At the r2SCAN level, Ni at the Σ13 (320)[001] symmetric tilt grain boundary in fcc Cu (substituting for Cu, 1.45 solute atoms per nm²) (remark: the solute's site lies off the boundary plane) shows a closest Ni-Cu approach of 2.35 Å, a nickel solute charge by Bader partitioning of -0.09 e and a change in grain boundary normal expansion with respect to the clean boundary of -0.02 Å.